{"formula": "Sr₃CeTh₂As₆", "sg": "C2/m, no. 12", "xc": "r2SCAN+SOC", "split-off energy Δ_so [eV]": 0.16, "spin splitting of the valence band [meV]": 0.00, "k-linear spin-splitting coefficient of the valence band [eV Å]": 0.00, "energy separation of the spin-split conduction bands [meV]": 0.00, "spin-splitting coefficient α for conduction electrons [eV Å]": 0.00}
{"formula": "LaRhPdSn", "sg": "P3̄m1, no. 164", "xc": "r²SCAN", "elastic stiffness C11 [GPa]": 148, "elastic stiffness C12 [GPa]": 80.6, "elastic stiffness C13 [GPa]": 53.1, "elastic stiffness C33 [GPa]": 102, "elastic stiffness C44 [GPa]": 27.9, "elastic stiffness C14 [GPa]": -2.8}
{"formula": "Ca2MgZn3", "sg": "P63/mmc", "xc": "r²SCAN", "atomic volume [A^3/atom]": 21.5}
{"formula": "Nb₂RhAu", "sg": "P4/mmm, no. 123", "xc": "r²SCAN", "Im ε_inter at ħω = 0.5 eV": 60, "Im ε_inter at ħω = 0.75 eV": 44, "Im ε_inter at ħω = 1 eV": 42, "Im ε_inter at ħω = 1.25 eV": 43, "Im ε_inter at ħω = 1.5 eV": 43, "Im ε_inter at ħω = 2 eV": 26}
{"formula": "CaMgCoF₆", "sg": "P3̄1c, no. 163", "xc": "r2SCAN+U", "elastic stiffness C11 [GPa]": 139, "elastic stiffness C12 [GPa]": 68.3, "elastic stiffness C13 [GPa]": 64.4, "elastic stiffness C33 [GPa]": 91.6, "elastic stiffness C44 [GPa]": 48.9, "elastic stiffness C15 [GPa]": 10.7}
{"formula": "Sc₄CoRh₂Pd", "sg": "R3̄m, no. 166", "xc": "r²SCAN", "formation energy per atom [eV atom⁻¹]": -0.82}
{"formula": "RbCd(SCN)3", "sg": "P21/c", "xc": "r2SCAN shifted to the HSE06 gap", "long-wavelength limit of the optical refractive index n_∞": 1.83, "clamped-ion dielectric permittivity ε(∞)": 3.34, "RI at 589 nm": 1.88, "static electronic birefringence": 0.200, "optical birefringence at 589 nm": 0.221, "Abbe no.": 23}
{"formula": "Y₂RhGe₂", "sg": "P4/mbm, no. 127", "xc": "r²SCAN", "reflectivity at 450 nm [%]": 46, "reflectivity at 550 nm [%]": 45, "reflectivity at 633 nm [%]": 47, "reflectivity at 650 nm [%]": 47}
{"formula": "Sr₂Au₂SbP", "sg": "P6̄m2, no. 187", "xc": "r2SCAN+rVV10", "optical absorption per unit volume of a small spherical particle in water between 400 and 700 nm [μm²/μm³]": 12, "optical absorption per unit volume of a small spherical particle in water between 700 and 1350 nm [μm²/μm³]": 2.2}
{"formula": "Nb5Mo4Ir", "sg": "P4/mmm", "xc": "r²SCAN", "elastic stiffness C11 [GPa]": 373, "elastic stiffness C12 [GPa]": 179, "elastic stiffness C13 [GPa]": 149, "elastic stiffness C33 [GPa]": 401, "elastic stiffness C44 [GPa]": 61.2, "elastic stiffness C66 [GPa]": 68.0}
{"formula": "KIrZnH₆", "sg": "P312, no. 149", "xc": "r2SCAN shifted to the HSE06 gap+SOC", "long-wavelength limit of the optical refractive index n_∞": 1.92, "clamped-ion dielectric permittivity ε(∞)": 3.68, "RI at 589 nm": 1.96, "static electronic birefringence": 0.165, "optical birefringence at 589 nm": 0.190, "Abbe no.": 28}
{"formula": "La₂MgPd₄Zn₃", "sg": "P4̄m2, no. 115", "xc": "r²SCAN", "CIE 1976 lightness": 79, "redness (a*)": 3, "b* value": 7, "C*_ab": 7}
{"formula": "Pd₄CuAu₄", "sg": "I4/mmm, no. 139", "xc": "r²SCAN", "remark": "metallic, and in good metals electrons carry most of the heat", "B/G ratio": 4.38, "longitudinal speed of sound [km s⁻¹]": 3.84, "transverse speed of sound [km s⁻¹]": 1.61, "average sound speed v_avg [km s⁻¹]": 1.82, "θ_Debye [K]": 216, "lower limit of lattice thermal conductivity [W m-1 K-1]": 0.63}
{"formula": "Ba₇SrAu₃", "sg": "Cm, no. 8", "xc": "r2SCAN+rVV10", "Ba 5p electron count per atom (filled states)": 6.0, "mean energy of the filled barium 5p states measured from the Fermi level [eV]": -14.64, "Au 5d electron count per atom (filled states)": 9.8, "mean energy of the filled gold 5d states measured from the Fermi level [eV]": -5.00}
{"formula": "SrCa₂GaN", "sg": "P4/mmm, no. 123", "xc": "r2SCAN+rVV10", "reflection dip wavelength λ_dip [nm]": 650, "R_min at the reflectivity dip [%]": 25}
{"formula": "AgCr3O9", "sg": "C2221", "xc": "r2SCAN+U", "saturation magnetization [T]": 0.059, "P(E_F) [%]": 100}
{"formula": "Pd₃SbO₈", "sg": "R3̄m, no. 166", "xc": "r²SCAN", "total m_s (with SOC) [μB per formula unit]": 0.70}
{"formula": "Sc₂Zn₃In₃", "sg": "Pmmm, no. 47", "xc": "r²SCAN", "incompressibility [GPa]": 77}
{"formula": "CrSnSe₃", "sg": "R3̄, no. 148", "xc": "r2SCAN+rVV10", "Curie point [K]": 151, "magnetic transition temperature (MFA) [K]": 235, "Weiss temperature θ_W [K]": 235, "spin-wave bandwidth [meV]": 78, "stiffness constant D in the magnon dispersion E = Dq² [meV Å²]": 134, "micromagnetic exchange stiffness [pJ/m]": 1.4}
{"formula": "NiP₂O₇", "sg": "P1̄, no. 2", "xc": "r2SCAN+U", "avg. Bader charge (Ni) [e]": 1.55, "avg. Bader charge (P) [e]": 3.89, "avg. Bader charge (O) [e]": -1.33}
{"formula": "TiMo₂AlC₂ MAX phase", "xc": "r²SCAN", "Im ε_inter at ħω = 0.5 eV": 56, "Im ε_inter at ħω = 0.75 eV": 27, "Im ε_inter at ħω = 1 eV": 26, "Im ε_inter at ħω = 1.25 eV": 32, "Im ε_inter at ħω = 1.5 eV": 21, "Im ε_inter at ħω = 2 eV": 17}
{"formula": "Zr₆Co₂Ag", "sg": "Immm, no. 71", "xc": "r²SCAN", "reflectivity at 450 nm [%]": 52, "reflectivity at 550 nm [%]": 54, "reflectivity at 633 nm [%]": 57, "reflectivity at 650 nm [%]": 58}
{"formula": "Y2CuGe4", "sg": "Amm2", "xc": "r²SCAN", "Ge 4p electron count per atom (filled states)": 2.9, "mean energy of the filled germanium 4p states measured from the Fermi level [eV]": -3.24}
{"formula": "AgSeCl₅", "sg": "C2/c, no. 15", "xc": "r2SCAN+rVV10", "formation energy per atom [eV atom⁻¹]": -0.50}
{"formula": "CaAgScSe₃", "sg": "P2₁/m, no. 11", "xc": "r2SCAN shifted to the HSE06 gap", "calculated absorption threshold measured from the band-gap energy [eV]": 0.77, "direct absorption onset at α = 10 μm⁻¹ [eV]": 2.73, "direct absorption coefficient at 589 nm [per μm]": 1.3, "limiting efficiency of a 0.5-micrometre-thick solar cell based on the direct absorption spectrum [%]": 18.1}
{"formula": "ZrRhGa₄", "sg": "Cmcm, no. 63", "xc": "r²SCAN", "principal EFG component V_zz at the Zr site [×10²¹ V/m²]": 5.96, "asymmetry parameter η of the Zr EFG tensor": 0.75, "magnitude of the Zr quadrupole coupling constant [MHz]": 25.3, "frequency of the uppermost Zr NQR line [MHz]": 6.99, "principal EFG component V_zz at the Rh site [×10²¹ V/m²]": 4.84, "asymmetry parameter η of the Rh EFG tensor": 0.29}
{"formula": "MnGa₂AlSe₆", "sg": "C2/c, no. 15", "xc": "r²SCAN", "avg. Bader vol. (Mn) [Å³]": 11.7, "avg. Bader vol. (Ga) [Å³]": 14.6, "avg. Bader vol. (Al) [Å³]": 5.7, "avg. Bader vol. (Se) [Å³]": 29.9}
{"formula": "CuSbTe2", "sg": "Pnma", "xc": "r2SCAN+rVV10", "minimum Cu–Te interatomic distance [Å]": 2.54, "minimum Sb–Te interatomic distance [Å]": 2.82}
{"formula": "ZrCo4Sn", "sg": "F-43m", "xc": "r²SCAN", "Zr 4d projected DOS at the Fermi level (states/eV per Zr atom)": 0.20, "Co 3d projected DOS at the Fermi level (states/eV per Co atom)": 1.49, "Sn 5s projected DOS at the Fermi level (states/eV per Sn atom)": 0.028, "Sn 5p projected DOS at the Fermi level (states/eV per Sn atom)": 0.066}
{"formula": "Ba₈Au₂In₃", "sg": "Cmmm, no. 65", "xc": "r²SCAN", "Im ε_inter at ħω = 3 eV": 5.4, "Im ε_inter at ħω = 5 eV": 4.2}
{"formula": "Zr3SiC2", "sg": "P63/mmc", "xc": "r²SCAN", "optical absorption per unit volume of a small spherical particle in water between 400 and 700 nm [μm²/μm³]": 15, "optical absorption per unit volume of a small spherical particle in water between 700 and 1350 nm [μm²/μm³]": 5.1}
{"formula": "CsHgNpTe₃", "sg": "Cmcm, no. 63", "xc": "r2SCAN+rVV10", "m*_h,∥c [m_e]": 0.27, "hole effective mass along [100] [m_e]": 0.76, "effective hole mass parallel to b [m_e]": 4.6}